compound, symmetry, lab value, method, lattice constant a [Å], lattice constant c [Å]
trigonal palladium thiophosphate, "P3̄m1, #164", "a = 6.836, c = 7.239 Å (trigonal, single crystal)", hybrid DFT (HSE06), 7.192, 7.488